Within r²SCAN, an O atom (bonded to 1 In, 1 Ga and 1 Zn; 2.79 Å from the defect) at an O vacancy holding two H (charge +2; as one H on metal and a hydroxyl; the missing O was bonded to 3 In and 1 Zn; nearest metals Zn at 1.7 Å, In at 2.2 Å, In at 2.3 Å, In at 2.5 Å and Zn at 3.0 Å) in amorphous form of InGaZnO$_{4}$ (remark: not checked against measurements; a learned potential made the glass; without the cell's charged background, about 0.2 eV higher per unit of positive charge; with the core hole its sign may differ) is found to have an O 1s XPS binding energy shift (initial-state approximation) referenced to the mean of all O sites in the defect-free film of -0.02 eV and an initial-state chemical shift of the O 1s XPS binding energy from the same atom's defect-free value of 0.03 eV.
Within r2SCAN ΔSCF on HSE06 geometries, a Zn atom (bonded to 3 O at 1.92 to 2.12 Å and 1 Cl at 2.36 Å; bonded to the added Cl; 0.2 Å into the amorphous InGa3Zn2O8 from the interface) at an O vacancy with added Cl (charge +1; 0.8 Å into the amorphous InGa3Zn2O8 from the interface) in a stack of amorphous Al2O3 on amorphous InGa3Zn2O8 (remark: atoms' shifts narrowly missed their lab check; one small model of the interface) is found to have a core-level shift (CLS) of Zn 2p from its mean binding energy inside the pristine (defect-free) amorphous InGa$_{3}$Zn$_{2}$O$_{8}$ of 1.29 eV.
An In atom (neighbours O at 2.15, 2.18, 2.18, 2.18 and 2.31 Å; H at 1.89 Å; nearest metal Ga at 3.02 Å; 1.89 Å from the defect) at interstitial H (charge -1; as H on metal; nearest metals In at 1.9 Å, In at 1.9 Å, Zn at 3.0 Å, Ga at 3.3 Å and In at 3.4 Å) in amorphous In-Ga-Zn oxide (In:Ga:Zn = 2:2:1) was studied in HSE06 ΔSCF on r2SCAN geometries (remark: not checked against measurements; a learned potential made the glass; usually not the lowest form at this charge; without the cell's charged background, about 0.2 eV higher per unit of positive charge), where its In 3d core-level shift (CLS) from the mean In binding energy in the pristine film equals -0.07 eV.
Within HSE06 at r2SCAN's lattice, interstitial F next to interstitial H in monoclinic ZrO2 in P21/c (charge +1, C1 symmetry, local vibrational mode: the highest of 2, mainly a stretch of O-H) is found to have a ν$_{harm}$ of 3640 cm⁻¹.